optPBE-vdW gives a (100) slab of Pb3S2Se (Immm) (slab thickness = 4.2 Å) an electron affinity of 3.37 eV. HSE06 gives a Se_{Te}^{×} center (site 4 of 6) in a sheet of Bi5SbSe3Te6 (calculated in a cell of 30 atoms) (remark: doubtful) an electron affinity of 4.71 eV. rMS-RPBEl predicts that a (110) slab of Al2CS (I-42d) (slab thickness = 5.3 Å) has an electron affinity of 3.85 eV. r2SCAN gives a (010) slab of double perovskite LiLa2ReO6 (slab thickness = 11.3 Å) an electron affinity of 3.63 eV. r²SCAN+D4 predicts that the (100) surface of Cu2InAlTe4 (I-4) (6.1 Å film) has an electron affinity of 4.01 eV. LAK predicts that a (11-20) slab of ZnHfN2 (R-3m) (slab thickness = 9.9 Å) has an electron affinity of 2.57 eV. PBEsol gives a (010) slab of MgCdSSe (Pm) (slab thickness = 10.4 Å) an electron affinity of 4.00 eV. PBEsol gives the (001) surface of GdLuO3 (Pnma) (8.4 Å film) an electron affinity of 2.80 eV.